Computed values

At the AMSET without the carriers' screening of phonons (r²SCAN's bands fitted to HSE06's, with spin-orbit coupling) level, KSb3O4Cl2 (Amm2) shows a share of polar phonons in the pure crystal's scattering of electrons at 300 K of 85 %, a ratio of the best axis's peak power factor with electrons at 300 K by AMSET to the worst axis's at that doping of 246.6, a peak power factor with electrons at 300 K by AMSET along the best axis of 3.4 μW/(cm K²), a conductivity with 10¹⁹ electrons per cm³ at 300 K by AMSET of 16 S/cm and a mobility with 10¹⁹ electrons per cm³ at 300 K by AMSET of 10 cm²/(V s).
At the AMSET without the carriers' screening of phonons (r²SCAN's bands fitted to HSE06's, with spin-orbit coupling) level, chalcopyrite MgGeAs₂ shows a share of polar phonons in the pure crystal's scattering of electrons at 300 K of 94 %, a ratio of the best axis's peak power factor with electrons at 300 K by AMSET to the worst axis's at that doping of 1.2, a peak power factor with electrons at 300 K by AMSET along the best axis of 8.3 μW/(cm K²), a conductivity with 10¹⁹ electrons per cm³ at 300 K by AMSET of 883 S/cm and a mobility with 10¹⁹ electrons per cm³ at 300 K by AMSET of 551 cm²/(V s).
At the AMSET without the carriers' screening of phonons (r²SCAN's bands fitted to HSE06's, with spin-orbit coupling) level, Bi₃ScO₆ (R-3) shows a share of polar phonons in the pure crystal's scattering of electrons at 300 K of 99 %, a ratio of the best axis's peak power factor with electrons at 300 K by AMSET to the worst axis's at that doping of 1.8, a peak power factor with electrons at 300 K by AMSET along the best axis of 2.2 μW/(cm K²), a conductivity with 10¹⁹ electrons per cm³ at 300 K by AMSET of 15 S/cm and a mobility with 10¹⁹ electrons per cm³ at 300 K by AMSET of 9 cm²/(V s).
At the AMSET without the carriers' screening of phonons (r²SCAN's bands fitted to HSE06's, with spin-orbit coupling) level, rhombohedral C60 polymer (C) shows a share of polar phonons in the pure crystal's scattering of electrons at 300 K of 22 %, a ratio of the best axis's peak power factor with electrons at 300 K by AMSET to the worst axis's at that doping of 3.4, a peak power factor with electrons at 300 K by AMSET along the best axis of 16.8 μW/(cm K²), a conductivity with 10¹⁹ electrons per cm³ at 300 K by AMSET of 17 S/cm and a mobility with 10¹⁹ electrons per cm³ at 300 K by AMSET of 11 cm²/(V s).
According to AMSET without the carriers' screening of phonons (r²SCAN's bands fitted to HSE06's, with spin-orbit coupling), rhombohedral Al₄C₃ has a share of polar phonons in the pure crystal's scattering of electrons at 300 K of 88 %, a ratio of the best axis's peak power factor with electrons at 300 K by AMSET to the worst axis's at that doping of 4.3, a peak power factor with electrons at 300 K by AMSET along the best axis of 21.5 μW/(cm K²), a conductivity with 10¹⁹ electrons per cm³ at 300 K by AMSET of 248 S/cm and a mobility with 10¹⁹ electrons per cm³ at 300 K by AMSET of 155 cm²/(V s).
According to AMSET without the carriers' screening of phonons (r²SCAN's bands fitted to HSE06's, with spin-orbit coupling), Zn2Si2SbAs3 (C2) has a share of polar phonons in the pure crystal's scattering of electrons at 300 K of 95 %, a ratio of the best axis's peak power factor with electrons at 300 K by AMSET to the worst axis's at that doping of 1.7, a peak power factor with electrons at 300 K by AMSET along the best axis of 13.9 μW/(cm K²), a conductivity with 10¹⁹ electrons per cm³ at 300 K by AMSET of 640 S/cm and a mobility with 10¹⁹ electrons per cm³ at 300 K by AMSET of 399 cm²/(V s).
At the AMSET without the carriers' screening of phonons (r²SCAN's bands fitted to HSE06's, with spin-orbit coupling) level, ordered AgIn₀.₅Al₀.₅Te₂ (I-4) shows a share of polar phonons in the pure crystal's scattering of electrons at 300 K of 95 %, a ratio of the best axis's peak power factor with electrons at 300 K by AMSET to the worst axis's at that doping of 1.1, a peak power factor with electrons at 300 K by AMSET along the best axis of 4.7 μW/(cm K²), a conductivity with 10¹⁹ electrons per cm³ at 300 K by AMSET of 494 S/cm and a mobility with 10¹⁹ electrons per cm³ at 300 K by AMSET of 308 cm²/(V s).
According to AMSET without the carriers' screening of phonons (r²SCAN's bands fitted to HSE06's, with spin-orbit coupling), pyrite-type CdSe₂ (Pa-3) has a share of polar phonons in the pure crystal's scattering of electrons at 300 K of 96 %, a ratio of the best axis's peak power factor with electrons at 300 K by AMSET to the worst axis's at that doping of 1.0, a peak power factor with electrons at 300 K by AMSET along the best axis of 13.2 μW/(cm K²), a conductivity with 10¹⁹ electrons per cm³ at 300 K by AMSET of 52 S/cm and a mobility with 10¹⁹ electrons per cm³ at 300 K by AMSET of 32 cm²/(V s).
At the AMSET without the carriers' screening of phonons (r²SCAN's bands fitted to HSE06's, with spin-orbit coupling) level, ordered CdTe₀.₇₅Se₀.₂₅ (Pmm2) shows a share of polar phonons in the pure crystal's scattering of electrons at 300 K of 97 %, a ratio of the best axis's peak power factor with electrons at 300 K by AMSET to the worst axis's at that doping of 1.0, a peak power factor with electrons at 300 K by AMSET along the best axis of 3.0 μW/(cm K²), a conductivity with 10¹⁹ electrons per cm³ at 300 K by AMSET of 455 S/cm and a mobility with 10¹⁹ electrons per cm³ at 300 K by AMSET of 284 cm²/(V s).
According to AMSET without the carriers' screening of phonons (r²SCAN's bands fitted to HSE06's, with spin-orbit coupling), BaPo (Fm-3m) has a share of polar phonons in the pure crystal's scattering of electrons at 300 K of 99 %, a ratio of the best axis's peak power factor with electrons at 300 K by AMSET to the worst axis's at that doping of 1.0, a peak power factor with electrons at 300 K by AMSET along the best axis of 6.6 μW/(cm K²), a conductivity with 10¹⁹ electrons per cm³ at 300 K by AMSET of 50 S/cm and a mobility with 10¹⁹ electrons per cm³ at 300 K by AMSET of 31 cm²/(V s).
At the AMSET without the carriers' screening of phonons (r²SCAN's bands fitted to HSE06's, with spin-orbit coupling) level, ordered MoTe₀.₅Se₁.₅ (P3m1) shows a share of polar phonons in the pure crystal's scattering of electrons at 300 K of 40 %, a ratio of the best axis's peak power factor with electrons at 300 K by AMSET to the worst axis's at that doping of 1.1, a peak power factor with electrons at 300 K by AMSET along the best axis of 39.4 μW/(cm K²), a conductivity with 10¹⁹ electrons per cm³ at 300 K by AMSET of 172 S/cm and a mobility with 10¹⁹ electrons per cm³ at 300 K by AMSET of 107 cm²/(V s).
At the AMSET without the carriers' screening of phonons (r²SCAN's bands fitted to HSE06's, with spin-orbit coupling) level, half-Heusler ScNiBi (F-43m) shows a share of polar phonons in the pure crystal's scattering of electrons at 300 K of 96 %, a ratio of the best axis's peak power factor with electrons at 300 K by AMSET to the worst axis's at that doping of 1.0, a peak power factor with electrons at 300 K by AMSET along the best axis of 69.7 μW/(cm K²), a conductivity with 10¹⁹ electrons per cm³ at 300 K by AMSET of 197 S/cm and a mobility with 10¹⁹ electrons per cm³ at 300 K by AMSET of 120 cm²/(V s).
According to AMSET without the carriers' screening of phonons (r²SCAN's bands fitted to HSE06's, with spin-orbit coupling), Bi3ScSe6 (P21/m) has a share of polar phonons in the pure crystal's scattering of electrons at 300 K of 87 %, a ratio of the best axis's peak power factor with electrons at 300 K by AMSET to the worst axis's at that doping of 20.0, a peak power factor with electrons at 300 K by AMSET along the best axis of 9.7 μW/(cm K²), a conductivity with 10¹⁹ electrons per cm³ at 300 K by AMSET of 41 S/cm and a mobility with 10¹⁹ electrons per cm³ at 300 K by AMSET of 25 cm²/(V s).
According to AMSET without the carriers' screening of phonons (r²SCAN's bands fitted to HSE06's, with spin-orbit coupling), CaGeN2 (I-42d) has a share of polar phonons in the pure crystal's scattering of electrons at 300 K of 63 %, a ratio of the best axis's peak power factor with electrons at 300 K by AMSET to the worst axis's at that doping of 1.1, a peak power factor with electrons at 300 K by AMSET along the best axis of 1.8 μW/(cm K²), a conductivity with 10¹⁹ electrons per cm³ at 300 K by AMSET of 103 S/cm and a mobility with 10¹⁹ electrons per cm³ at 300 K by AMSET of 64 cm²/(V s).
According to AMSET without the carriers' screening of phonons (r²SCAN's bands fitted to HSE06's, with spin-orbit coupling), Sr4SeS3 (C2/m) has a share of polar phonons in the pure crystal's scattering of electrons at 300 K of 99 %, a ratio of the best axis's peak power factor with electrons at 300 K by AMSET to the worst axis's at that doping of 1.0, a peak power factor with electrons at 300 K by AMSET along the best axis of 4.6 μW/(cm K²), a conductivity with 10¹⁹ electrons per cm³ at 300 K by AMSET of 43 S/cm and a mobility with 10¹⁹ electrons per cm³ at 300 K by AMSET of 27 cm²/(V s).
According to AMSET without the carriers' screening of phonons (r²SCAN's bands fitted to HSE06's, with spin-orbit coupling), wurtzite-derived orthorhombic ZnSnN₂ (Pna2₁) has a share of polar phonons in the pure crystal's scattering of electrons at 300 K of 81 %, a ratio of the best axis's peak power factor with electrons at 300 K by AMSET to the worst axis's at that doping of 1.1, a peak power factor with electrons at 300 K by AMSET along the best axis of 5.4 μW/(cm K²), a conductivity with 10¹⁹ electrons per cm³ at 300 K by AMSET of 690 S/cm and a mobility with 10¹⁹ electrons per cm³ at 300 K by AMSET of 431 cm²/(V s).
At the AMSET without the carriers' screening of phonons (r²SCAN's bands fitted to HSE06's, with spin-orbit coupling) level, ordered GeSe₀.₇₅S₀.₂₅ (P-1) shows a share of polar phonons in the pure crystal's scattering of electrons at 300 K of 85 %, a ratio of the best axis's peak power factor with electrons at 300 K by AMSET to the worst axis's at that doping of 2.5, a peak power factor with electrons at 300 K by AMSET along the best axis of 59.0 μW/(cm K²), a conductivity with 10¹⁹ electrons per cm³ at 300 K by AMSET of 214 S/cm and a mobility with 10¹⁹ electrons per cm³ at 300 K by AMSET of 134 cm²/(V s).
According to AMSET without the carriers' screening of phonons (r²SCAN's bands fitted to HSE06's, with spin-orbit coupling), Cd₄GeSe₆ (Cc) has a share of polar phonons in the pure crystal's scattering of electrons at 300 K of 98 %, a ratio of the best axis's peak power factor with electrons at 300 K by AMSET to the worst axis's at that doping of 1.1, a peak power factor with electrons at 300 K by AMSET along the best axis of 2.2 μW/(cm K²), a conductivity with 10¹⁹ electrons per cm³ at 300 K by AMSET of 168 S/cm and a mobility with 10¹⁹ electrons per cm³ at 300 K by AMSET of 105 cm²/(V s).
At the AMSET without the carriers' screening of phonons (r²SCAN's bands fitted to HSE06's, with spin-orbit coupling) level, GeSe₂ (I-42d) shows a share of polar phonons in the pure crystal's scattering of electrons at 300 K of 99 %, a ratio of the best axis's peak power factor with electrons at 300 K by AMSET to the worst axis's at that doping of 1.7, a peak power factor with electrons at 300 K by AMSET along the best axis of 8.2 μW/(cm K²), a conductivity with 10¹⁹ electrons per cm³ at 300 K by AMSET of 32 S/cm and a mobility with 10¹⁹ electrons per cm³ at 300 K by AMSET of 20 cm²/(V s).
At the AMSET without the carriers' screening of phonons (r²SCAN's bands fitted to HSE06's, with spin-orbit coupling) level, Zn₂GeS₄ (I-42m) shows a share of polar phonons in the pure crystal's scattering of electrons at 300 K of 96 %, a ratio of the best axis's peak power factor with electrons at 300 K by AMSET to the worst axis's at that doping of 1.3, a peak power factor with electrons at 300 K by AMSET along the best axis of 2.4 μW/(cm K²), a conductivity with 10¹⁹ electrons per cm³ at 300 K by AMSET of 107 S/cm and a mobility with 10¹⁹ electrons per cm³ at 300 K by AMSET of 67 cm²/(V s).
At the AMSET without the carriers' screening of phonons (r²SCAN's bands fitted to HSE06's, with spin-orbit coupling) level, YSc2N3 (P-3m1) shows a share of polar phonons in the pure crystal's scattering of electrons at 300 K of 96 %, a ratio of the best axis's peak power factor with electrons at 300 K by AMSET to the worst axis's at that doping of 1.0, a peak power factor with electrons at 300 K by AMSET along the best axis of 27.4 μW/(cm K²), a conductivity with 10¹⁹ electrons per cm³ at 300 K by AMSET of 707 S/cm and a mobility with 10¹⁹ electrons per cm³ at 300 K by AMSET of 441 cm²/(V s).
At the AMSET without the carriers' screening of phonons (r²SCAN's bands fitted to HSE06's, with spin-orbit coupling) level, RuSi₂ (Cmce) shows a share of polar phonons in the pure crystal's scattering of electrons at 300 K of 97 %, a ratio of the best axis's peak power factor with electrons at 300 K by AMSET to the worst axis's at that doping of 3.7, a peak power factor with electrons at 300 K by AMSET along the best axis of 21.0 μW/(cm K²), a conductivity with 10¹⁹ electrons per cm³ at 300 K by AMSET of 254 S/cm and a mobility with 10¹⁹ electrons per cm³ at 300 K by AMSET of 158 cm²/(V s).
According to AMSET without the carriers' screening of phonons (r²SCAN's bands fitted to HSE06's, with spin-orbit coupling), Ta₂Te₉ (P-1) has a share of polar phonons in the pure crystal's scattering of electrons at 300 K of 74 %, a ratio of the best axis's peak power factor with electrons at 300 K by AMSET to the worst axis's at that doping of 7.3, a peak power factor with electrons at 300 K by AMSET along the best axis of 30.3 μW/(cm K²), a conductivity with 10¹⁹ electrons per cm³ at 300 K by AMSET of 36 S/cm and a mobility with 10¹⁹ electrons per cm³ at 300 K by AMSET of 23 cm²/(V s).
At the AMSET without the carriers' screening of phonons (r²SCAN's bands fitted to HSE06's, with spin-orbit coupling) level, BiSb₃Te₆ (R3m) shows a share of polar phonons in the pure crystal's scattering of electrons at 300 K of 90 %, a ratio of the best axis's peak power factor with electrons at 300 K by AMSET to the worst axis's at that doping of 12.3, a peak power factor with electrons at 300 K by AMSET along the best axis of 11.4 μW/(cm K²), a conductivity with 10¹⁹ electrons per cm³ at 300 K by AMSET of 378 S/cm and a mobility with 10¹⁹ electrons per cm³ at 300 K by AMSET of 235 cm²/(V s).
At the AMSET without the carriers' screening of phonons (r²SCAN's bands fitted to HSE06's, with spin-orbit coupling) level, Bi₂SeS₂ (R-3m) shows a share of polar phonons in the pure crystal's scattering of electrons at 300 K of 98 %, a ratio of the best axis's peak power factor with electrons at 300 K by AMSET to the worst axis's at that doping of 8.7, a peak power factor with electrons at 300 K by AMSET along the best axis of 4.5 μW/(cm K²), a conductivity with 10¹⁹ electrons per cm³ at 300 K by AMSET of 230 S/cm and a mobility with 10¹⁹ electrons per cm³ at 300 K by AMSET of 143 cm²/(V s).
According to AMSET without the carriers' screening of phonons (r²SCAN's bands fitted to HSE06's, with spin-orbit coupling), Bi₃InSe₆ (R3m) has a share of polar phonons in the pure crystal's scattering of electrons at 300 K of 92 %, a ratio of the best axis's peak power factor with electrons at 300 K by AMSET to the worst axis's at that doping of 787.8, a peak power factor with electrons at 300 K by AMSET along the best axis of 4.6 μW/(cm K²), a conductivity with 10¹⁹ electrons per cm³ at 300 K by AMSET of 203 S/cm and a mobility with 10¹⁹ electrons per cm³ at 300 K by AMSET of 127 cm²/(V s).
At the AMSET without the carriers' screening of phonons (r²SCAN's bands fitted to HSE06's, with spin-orbit coupling) level, LaGaSe₂ (Pm) shows a share of polar phonons in the pure crystal's scattering of electrons at 300 K of 97 %, a ratio of the best axis's peak power factor with electrons at 300 K by AMSET to the worst axis's at that doping of 5.6, a peak power factor with electrons at 300 K by AMSET along the best axis of 11.7 μW/(cm K²), a conductivity with 10¹⁹ electrons per cm³ at 300 K by AMSET of 82 S/cm and a mobility with 10¹⁹ electrons per cm³ at 300 K by AMSET of 51 cm²/(V s).
At the AMSET without the carriers' screening of phonons (r²SCAN's bands fitted to HSE06's, with spin-orbit coupling) level, chalcopyrite CdSiAs₂ shows a share of polar phonons in the pure crystal's scattering of electrons at 300 K of 95 %, a ratio of the best axis's peak power factor with electrons at 300 K by AMSET to the worst axis's at that doping of 1.1, a peak power factor with electrons at 300 K by AMSET along the best axis of 8.4 μW/(cm K²), a conductivity with 10¹⁹ electrons per cm³ at 300 K by AMSET of 1286 S/cm and a mobility with 10¹⁹ electrons per cm³ at 300 K by AMSET of 803 cm²/(V s).